Simulation summary

O_i point defect near the interface of a-HfO2 on a-In3GaZn2O8, 0.8 Å deep in a-HfO2 from interface 2, coordination 3 Hf + 1 Zn (q = 0), 3 Hf + 1 Zn (q = -2)
functional: HISS
remark: one site in one model; the same calculation in HSE06 missed its lab check
transition level above valence band of amorphous In3GaZn2O8 (0/-2): 2.43 eV

an O vacancy with added N near the interface of amorphous Al2O3 on amorphous In3GaZn2O8, 2.6 Å into the amorphous In3GaZn2O8 from interface 1
functional: DFT-r2SCAN
remark: one site in one model; one charge is only metastable; the glass itself may hold the carrier; the defect moves or rebonds away from this site; includes a wider rearrangement of the stack; the same calculation in HSE06 missed its lab check
transition level above valence band of amorphous In3GaZn2O8 (+4/+3): 1.30 eV